Computed values

Task: estimate the transition-state theory on r2SCAN+rVV10 result for bis(ethylcyclopentadienyl)ruthenium adsorbed on a full inhibitor layer of CF3COOH (bound by CF3COOH → C2O2F3* + ½ H2; 6.3 per nm²) on bare ruthenium(0001) (supercell area 1.57 nm², p_gas = 10 Pa) (remark: not checked against measurements; with estimated vibrations).
Answer: log10 of the equilibrium fractional coverage by the intact molecule, ignoring reactions (250 °C) -7.0

Task: estimate the r2SCAN + T-matrix and Boltzmann transport result for the As interstitial (As(i)) in rock-salt magnesia (q = +3, defect density 1×10²⁰ cm⁻³, without phonon-carrier scattering) (remark: this method missed its lab check on dopants that give free carriers; the defect's scattering is probably a little low).
Answer: lattice thermal conductivity at 200 K 38.8 W/(m K), lattice thermal conductivity at 400 K 23.8 W/(m K) and lattice thermal conductivity at 600 K 17.2 W/(m K)

Q: What does PW6B95-D3(BJ)//ωB97X-D3(BJ) give for the gas-phase protolysis Ru(C2H5)Cp(CO)2 + CH3OH → Ru(C2H5)(CH3O)(CO)2 + CpH (remark: the same calculation in ωB97M-V missed its lab check on transition metals' reaction enthalpies)?
A: The reaction enthalpy at 298 K is 166.9 kJ/mol.

Q: What does DD-RSH-CAM give for the Pd interstitial (Pd(i)) in 4H-silicon carbide (remark: a lower state may be missing; less sure for a partly filled d or f shell; this method missed its lab check)?
A: The transition level above valence band (+2/+1) is 0.30 eV, the transition level below conduction band (+2/+1) is 3.03 eV, the transition level above valence band (+1/0) is 1.05 eV and the transition level below conduction band (+1/0) is 2.28 eV.

Q: What does r2SCAN-D4//PBE0-D3(BJ) give for the gas-phase reaction [In(SiMe3)3]2 → 2 In(SiMe3)3 (remark: not checked against measurements)?
A: The dissociation enthalpy at 298 K is 102.3 kJ/mol.

Task: estimate the r2SCAN+rVV10 result for hydroxyl-terminated monoclinic-phase HfO2(001) carrying 7.6 bridging OH groups per nm², after 3.8 OH groups per nm² were each replaced by one F (simulation cell with a 1.05 nm² cross-section parallel to the surface).
Answer: shift of the vacuum level from the unmodified surface (against the potential deep in the slab) 0.78 eV

Q: What does r2SCAN-D4//ωB97X-D3(BJ) give for gaseous MoBr (name: molybdenum monobromide) (remark: not checked against measurements; includes a large, rough spin-orbit shift)?
A: The vertical ionization energy is 8.26 eV and the adiabatic ionization energy is 8.23 eV.

Task: estimate the CCSD(T)//ωB97X-D3(BJ) result for H atom elimination from RuH2 upon gas-phase electron capture to leave the RuH⁻ anion (remark: not checked against measurements).
Answer: thermochemical threshold energy at 0 K 1.88 eV